Compound, Space group, Case, Method, Remark, Result
titanium, P6₃/mmc, "random distribution of interstitial hydrogen, c = 6.2/100 per lattice site", PBEsol, -, typical distance from H to the nearest H 3.04 Å; typical distance from H to the nearest Ti 2.04 Å; typical distance from Ti to the nearest Ti 2.82 Å
"4H-SiC:P (P63mc, [P] = 1.3×10²¹ cm⁻³, 2.78% of C sites)", -, "periodically repeated neutral dopants, h site coordinated by 4 Si, r2SCAN lattice constants of the pristine host, site symmetry 3m, no SOC", HSE06 on r²SCAN geometries, "this method missed its lab check; another form is close in energy, and other methods may prefer it", calculated change in the band gap (undoped host with as many electrons in jellium) -0.046 eV; optical effective mass (undoped host with as many electrons in jellium) 0.427 m_e; unscreened plasma energy (undoped host with as many electrons in jellium) 2.08 eV
amorphous In-Ga-Zn oxide (In:Ga:Zn = 2:1:2), -, "O atom (bonded to 2 In and 2 Zn; 3.28 Å from the defect) at interstitial H (charge -1; as H on metal; nearest metals Ga at 1.7 Å, In at 1.9 Å, In at 3.0 Å, Ga at 3.0 Å and In at 3.2 Å)", r²SCAN, such values missed their lab check; a learned potential made the glass; usually not the lowest form at this charge, quadrupole coupling C_Q of ¹⁷O -1.79 MHz; field-gradient asymmetry η 0.27
the gas-phase reaction AgCl(N2) → AgCl + N2, -, -, a collision-limit estimate on ωB97M-V//PBE0-D3(BJ), not checked against measurements, log10 of an upper bound on the high-pressure rate constant in s⁻¹ (200 °C) 12.2; log10 of an upper bound on the high-pressure rate constant in s⁻¹ (300 °C) 13.0
aqueous [CeF₄(OH)(H₂O)]²⁻ ion, -, spin-1/2 octahedral complex, ωB97M-V/SMD//B3LYP-D4 with no outer waters, -, HOMO energy -7.118 eV; LUMO energy (may be a diffuse state) 0.614 eV; continuum solvation energy -906.1 kJ/mol; dipole moment (about the center of mass) 8.87 D
the gas-phase dissociative electron attachment e⁻ + SiH3(iBu) → SiH2(iBu)⁻ + H, -, -, PBE0-D3(BJ)//ωB97X-D3(BJ), not checked against measurements, thermochemical threshold energy at 0 K 2.57 eV
Mg solute at the Σ5(210)[001] STGB in fcc Cu, -, 0.86 nm² per solute atom, r²SCAN, this method missed its lab check, segregation energy from a substitutional site in bulk Cu (negative if bound) (most stable site) -0.58 eV
aqueous cleavage of the Si-H bond of Si(SiH3)(PH2)(OH)-H (a cluster model of silicon with phosphorus) by HF2⁻, -, "3 additional explicit water molecules, 1 M etchant, associative mechanism", r²SCAN-D4/SMD//B3LYP-D4, this method missed its lab check; the change with temperature is unreliable, "log10 of the Eyring rate per bond in s⁻¹ (80 °C, 1 mol/L of etchant) 3.9"
3C-silicon carbide, -, "vanadium atom occupying a Si lattice site, q = +1, n_def = 1 × 10²⁰ cm⁻³, no scattering by free carriers", PBEsol (partly with r²SCAN force constants) + T-matrix and Boltzmann transport, "the same calculation in r2SCAN missed its lab check on dopants that give free carriers; the defect's scattering is probably a little low; may not be converged in the phonon mesh; from a small supercell, whose images affect the defect strongly", lattice thermal conductivity at 200 K 409 W/(m K); lattice thermal conductivity at 400 K 199 W/(m K); lattice thermal conductivity at 600 K 136 W/(m K)
gas-phase DEA reaction SbO(OH) + e⁻ → Sb(OH) + O⁻, -, -, r²SCAN-D4//ωB97X-D3(BJ), not checked against measurements, thermochemical threshold energy at 0 K 3.36 eV
amorphous InGaZnO4 (cooled at 3 K/ps), -, "O atom (bonded to 1 In, 1 Ga and 2 Zn; 2.91 Å from the defect) at interstitial H (charge -1; as H on metal; nearest metals Zn at 1.6 Å, Zn at 1.8 Å, Ga at 3.0 Å, Zn at 3.4 Å and Zn at 3.4 Å)", r²SCAN, "not checked against measurements; a learned potential made the glass; usually not the lowest form at this charge; includes a lasting rearrangement of the glass; without the cell's charged background, about 0.2 eV higher per unit of positive charge; with the core hole its sign may differ", initial-state O 1s binding-energy shift (relative to its element's mean in the defect-free film) 0.16 eV; initial-state O 1s binding-energy shift (relative to the same atom without the defect) -0.14 eV
the reaction COOH* → CO* + OH* on Al/Rh-terminated RhAl(110), -, -, r²SCAN+rVV10//rev-vdW-DF2, not checked against measurements, reaction energy (each species adsorbed separately) -0.94 eV
rutile stannic oxide, P4₂/mnm, "Pt_Sn defect, BTE-RTA at 300 K, neutral defect density of 1e20 cm^-3", HSE06 (partly with r²SCAN force constants) + T-matrix and Boltzmann transport, the same calculation in r2SCAN missed its lab check, phonon frequency (below which 50% of the heat is carried) 2.9 THz; phonon mean free path (below which 50% of the heat is carried) 80 nm
Al(CH₃)₂* fragmentation step giving Al(CH₃)* + CH₃* on an Ru(10-15) slab, -, -, optB88-vdW//rev-vdW-DF2, this method puts whole depositions too far uphill, reaction energy (each species adsorbed separately) -0.49 eV
protonolysis reaction SiH₂Cl₂(g) + HCl(g) → SiHCl₃(g) + H₂(g), -, -, ωB97X-D3(BJ), -, Si-H distance (reacting bond in the first reactant) 1.47 Å; Si-H Mayer bond order (reacting bond in the first reactant) 0.94; Hirshfeld charge on the Si in the first reactant 0.35 e; H-Cl distance (reacting bond in the second reactant) 1.28 Å; H-Cl Mayer bond order (reacting bond in the second reactant) 0.99
beta-Ga2O3, C2/m, "N on O's site next to a vacancy of O, charge +1, on the Ga site with 4 O at 1.84 to 1.87 Å, the O site with 4 Ga at 1.87 to 2.08 Å and the O site with 4 Ga at 1.87 to 2.08 Å, atom: O with 4 Ga at 1.89 to 2.06 Å, 2.1 Å from the defect", r²SCAN, -, Bader charge of O (ground state) -1.31 e; change in the Bader charge of O (from the perfect crystal) -0.01 e